Calculated properties

Crystal  System  Method  Remark  Result
amorphous InGaZnO4 of low density (5.24 g/cm³)  O vacancy holding one H (charge 0; as H on metal; the missing O was bonded to 1 In, 1 Ga and 1 Zn; nearest metals Zn at 2.1 Å, Ga at 2.2 Å, In at 2.3 Å, Zn at 2.8 Å and In at 3.0 Å)  r²SCAN  not checked against measurements; a learned potential made the glass; this form is never the stable one in HSE06  root-mean-square width of the entire electron spin resonance spectrum arising from indium, gallium and hydrogen hyperfine interactions 682.8 mT; second-moment width √M_2 of the full In, Ga and H ESR hyperfine envelope omitting the nucleus with the largest share of M_2 10.5 mT; effective fraction of the ~170-atom cell over which the spin is delocalised (participation ratio) 0.026
non-crystalline In–Ga–Zn oxide with [In]:[Ga]:[Zn] = 1:3:6  O vacancy (charge +1; the missing O was bonded to 1 In, 2 Ga and 1 Zn; nearest metals Ga at 1.7 Å, Zn at 1.9 Å, In at 2.5 Å, Ga at 2.7 Å and Ga at 3.0 Å)  r²SCAN  not checked against measurements; a learned potential made the glass; it may ionize in a larger cell; this form is never the stable one in HSE06  root-mean-square width of the entire electron spin resonance spectrum arising from indium, gallium and hydrogen hyperfine interactions 56.2 mT; second-moment width √M_2 of the full In, Ga and H ESR hyperfine envelope omitting the nucleus with the largest share of M_2 25.0 mT; effective fraction of the ~150-atom cell over which the spin is delocalised (participation ratio) 0.138